Calculated properties

hexagonal B2C2Ta3 (space group P63/mmc, #194), face: (0 0 1), rich: C; r2SCAN; minimum surface energy among (001) terminations at the C-rich end of the chemical potential range: 2.35 J m⁻²; work function of the most stable (001) termination in the C-rich limit: 6.48 eV